The (210) surface of TiP2 (Pnma) was studied in PET-MAD, where its E_TS for H2O dissociation (relaxed and evaluated with an ML potential) equals -0.36 eV, its MLIP molecular adsorption energy of H2O (MLIP-relaxed structures) equals -0.93 eV and its H2O dissociation final-state energy E_FS (adjacent fragments, ML potential energies and geometries) equals -1.25 eV.